Simulation summary

reaction Rh(hfac)(CO)2* + H* → Rh(CO)2* + Hhfac* on Rh(111) precovered with 7.6 H per nm², 1.57 nm² cell, Hhfac: hexafluoroacetylacetone (enol), hfac: hexafluoroacetylacetonate | optB88-vdW//rev-vdW-DF2 (remark: the same calculation in rev-vdW-DF2 missed its lab check on clean surfaces' barriers; the barrier may be too low, as DFT didn't follow the whole path; DFT didn't follow the whole path) | activation barrier with respect to the separately adsorbed reactants 1.03 eV
reaction Ir(EtCp)(cod)* + H* → Ir(cod)* + EtCpH* on Ir(211), EtCpH: 1-ethylcyclopentadiene, cod: 1,5-cyclooctadiene | r2SCAN+rVV10//rev-vdW-DF2 (remark: the same calculation in rev-vdW-DF2 missed its lab check; an adsorbate's ring lies on the surface, and has nearly left its metal; the saddle is only one stage's, and another may be higher; the barrier may be far too high, as the path may not begin at the reactant's lowest pose; DFT didn't follow the whole path) | activation barrier with respect to the separately adsorbed reactants 1.56 eV
surface reaction AlI3* + NiCl2* ⟶ AlClI3* + NiCl* on the Al-terminated NiAl(100) slab | RPBE//rev-vdW-DF2 (remark: close to its periodic image, so may depend on the cell's size; further bonds break past the saddle) | activation barrier with respect to the separately adsorbed reactants 0.71 eV